Computed values

Calculations on the Ca2Au3Zn6(10-10) surface (P-62m) (film 6.6 angstroms in thickness) with DFT (PBEsol) yield a surface energy of 1.0 J/m2.

With HSE06 hybrid DFT, we obtain for the Y2Hf2Ir3(10-11) surface (R-3m) (film 11.7 angstroms in thickness) (remark: doubtful: it includes the strain energy of another functional's geometry) a surface energy of 2.0 J/m2.

With DFT (PBEsol), we obtain for the SnZrBr6(11-20) surface (R-3) (film 6.8 angstroms in thickness) a surface energy of 0.2 J/m2.

With rMS-RPBEl, we obtain for the (110) surface of Ti3Ir (Fm-3m) (6.6 Å film) (remark: doubtful: it includes the strain energy of another functional's geometry) a surface energy of 2.1 J/m2.

With DFT (PBEsol), we obtain for the (10-10) surface of Rh5Co (P-3m1) (6.9 Å film) a surface energy of 2.7 J/m2.

Calculations on the TiCoAl(10-10) surface (P-62m) (film 13.9 angstroms in thickness) with DFT (PBEsol) yield a surface energy of 2.4 J/m2.

Calculations on the TaCu2Al(110) surface (P4mm) (film 8.0 angstroms in thickness) with SevenNet-l3i5 (machine-learned potential) yield a surface energy of 1.7 J/m2.

With HISS, we obtain for the Sn5As4P(100) surface (I4/mmm) (film 6.0 angstroms in thickness) (remark: doubtful: it includes the strain energy of another functional's geometry) a surface energy of 0.6 J/m2.

Calculations on the Ga6Sn(101) surface (P4/nbm) (film 9.4 angstroms in thickness) with r2SCAN meta-GGA yield a surface energy of 0.5 J/m2.

Calculations on the Cs2TaF2Br4(110) surface (C2/m) (film 12.2 angstroms in thickness) with r2SCAN meta-GGA yield a surface energy of 0.1 J/m2.

Calculations on the Mg3Hf2TaN6(100) surface (C2/m) (film 19.9 angstroms in thickness) with r²SCAN+SOC (remark: doubtful: it includes the strain energy of another functional's geometry) yield a surface energy of 1.3 J/m2.

With DFT (PBEsol), we obtain for the YNi2Cu(11-20) surface (R-3m) (film 6.1 angstroms in thickness) a surface energy of 1.8 J/m2.

Calculations on the Fe6Co(0001) surface (R-3m) (film 5.7 angstroms in thickness) with PET-OMat-S (machine-learned potential) yield a surface energy of 2.7 J/m2.

Calculations on the CoGaGe(110) surface (F-43m) (film 11.8 angstroms in thickness) with WC (remark: doubtful: it includes the strain energy of another functional's geometry) yield a surface energy of 1.3 J/m2.

Calculations on the TlCdSbCl6(11-20) surface (P312) (film 13.7 angstroms in thickness) with SCAN (remark: doubtful: it includes the strain energy of another functional's geometry) yield a surface energy of 0.1 J/m2.

Calculations on the HfWO4(100) surface (P4/nmm) (film 5.3 angstroms in thickness) with DFT (PBEsol) (remark: doubtful: the cells may differ in a second way, such as a distortion that only some of them made, so their differences needn't come from the stated change) yield a surface energy of 1.8 J/m2.